Simulation summary

According to r²SCAN, the (001) surface of Sr2Pd intermetallic (No. 62) (slab thickness = 19.3 Å) has a workfunction of 2.52 eV.
At the MGGAC level, the (001) surface of aluminum vanadium oxide (Al2V2O7) (No. 15) (slab thickness = 4.8 Å) shows a maximum local spin moment of 1.002 Bohr magnetons.
At the HSE level, Zr4RuRh3 intermetallic (No. 38) shows a theoretical E_gap of 0.00 eV.
According to r²SCAN, CoPt8 intermetallic (No. 139) has a compression modulus of 259 GPa.
According to r²SCAN, Sc4CoRh5Sn4 (Pm) has a mean bond length at the Rh site for 11-fold coordination of 2.853 Å and a mean bond length at the Co site for 11-fold coordination of 2.800 Å.
According to DFT-LDA, scandium cobalt arsenide (Sc2CoAs) (No. 38) (remark: doubtful: it includes the strain energy of another functional's geometry) has a formation energy per atom of -0.88 eV/atom.
At the DD-RSH-CAM level, a vanadium atom occupying a S lattice site in SO3 (No. 14) (1-in-8 replacement) (remark: doubtful) shows a theoretical largest gap near EF of 6.692 eV, a theoretical energy gap between occupied and unoccupied states of 6.692 eV, a total spin magnetic moment of the cell of 1 Bohr magnetons and a maximum local spin moment of 0.847 Bohr magnetons.
At the HSE level, the La2C2O (010) surface (No. 15) (slab thickness = 6.4 Å) shows a DOS within ~0.2 eV of EF of 0.353 states/eV per atom.